Computed values

formula  space group  system  method  remark  result
Mg2LaPd  Cmcm  (001) surface, 12.4 Å film  HSE06  -  density of states within about 0.2 eV of the Fermi level 0.363 states/eV per atom
(100)-oriented Ge1 La1 Ru2 Si1 surface  I4mm, no. 107  8.5 Å thick film  LDA  -  density of states within about 0.2 eV of the Fermi level 0.821 states/eV per atom
B1 Co6 Ge2  P-62m, no. 189  Ga(Ge) center, sublattice concentration 1/6  r2SCAN  -  lattice constant a 6.324 Å; lattice constant c 2.775 Å; mean distance from the doped site to its 11 nearest neighbours 2.499 Å; change in volume per atom 0.378 %
Hf3 O8 Sn1  P2, no. 3  hafnium-site vanadium (site 1 of 3), sublattice concentration 1/6  GW (G0W0 from r2SCAN)  doubtful  theoretical widest gap near the Fermi level 2.076 eV
Pt3AuSb8  R-3  -  WC  -  density of states within about 0.4 eV of the Fermi level 0.314 states/eV per atom
(100)-oriented Hg1 Na2 Se2 surface  I4/mmm, no. 139  10.6 Å thick film  TASK  -  electron affinity 2.63 eV
Ni1 Ti3  Pm-3n, no. 223  -  HSE06  -  density of states within about 0.4 eV of the Fermi level 0.850 states/eV per atom
(010)-oriented double perovskite Sr2YSbO6 surface  -  5.9 Å thick film  HSE06  -  mean distance to the nearest neighbour 2.049 Å; distance between the film's outermost nuclei 4.965 Å; shortest distance between two atoms 1.897 Å